crystal & space group & case & functional & remark & photon energy at which absorption reaches 1 per μm [eV] \\
\hline
copper indium selenide CuIn3Se5 & P1, #1 & - & r2SCAN with independent particles and HSE06's gap, where absorption reaches 1 per μm & - & 1.34 \\
yttrium molybdenum oxide YMoO3 & Pnma, #62 & - & r2SCAN+U with independent particles and r2SCAN+U's gap, where absorption reaches 1 per μm & - & 3.46 \\
calcium tin oxide Ca6SnO8 & Fm-3m, #225 & - & r2SCAN with independent particles and HSE06's gap, where absorption reaches 1 per μm & by direct transitions alone, 0.04 eV above the indirect gap & 4.96 \\
potassium iron oxide K2Fe4O7 & P-31m, #162 & gap: HSE06, wavelength: 248, thickness: 500 & r2SCAN+U with independent particles and HSE06's gap, where absorption reaches 1 per μm & by direct transitions alone, 0.52 eV above the indirect gap & 3.80 \\
sodium calcium ruthenium oxide NaCa3RuO6 & R-3c, #167 & gap: HSE06, wavelength: 193, thickness: 500 & r2SCAN with independent particles and HSE06's gap, where absorption reaches 1 per μm & by direct transitions alone, 0.03 eV above the indirect gap & 2.86 \\
Cu2HgSiTeS3 & Cm & gap: own, wavelength: 589, thickness: 500 & r2SCAN with independent particles and r2SCANh's gap, where absorption reaches 1 per μm & by direct transitions alone, 0.11 eV above the indirect gap & 1.25 \\
As2 S1 Te2 & R-3m, #166 & - & an independent-particle absorption spectrum (r2SCAN+rVV10, shifted to G0W0's gap) & by direct transitions alone, 0.18 eV above the indirect gap & 1.11 \\
Al2 C1 N1 O1 Sc1 & R-3m, #166 & - & r2SCAN with independent particles and HSE06's gap, where absorption reaches 1 per μm & by direct transitions alone, 1.65 eV above the indirect gap & 2.76 \\